ScNi2Al [Fm-3m], (110) surface, 8.5 Å film; MACE-MPA-0 (machine-learned potential); surface energy: 1.4 J/m^2
UNCl(100) [P4/nmm], film thickness 11.4 Å; MACE-MPA-0 (machine-learned potential); surface energy: 0.7 J/m^2